Simulation summary

metathesis reaction In(CH3)3 + Si2H6 → InH(CH3)2 + CH3SiH2SiH3 in the gas phase by ωB97X-D3(BJ) => In-H bond length in the first product (bond formed by the reaction) 1.74 Å, Mayer bond order of the first product's new indium–hydrogen bond 0.93, Hirshfeld atomic charge of indium in product 1 0.55 e, length of the newly formed Si–C bond in the second product 1.88 Å, MBO(Si–C) for the new bond in the second product 1.11, partial atomic charge (Hirshfeld) of the reaction-center Si in product 2 0.23 e
gaseous InHF2⁻, doublet, anion of: difluorohydridoindium by ωB97X-D3(BJ) => In–H distance 1.792 Å, distance from central In to ligand F 2.043 Å, F–In–F interatomic angle 103 °, ∠F–In–H 107 °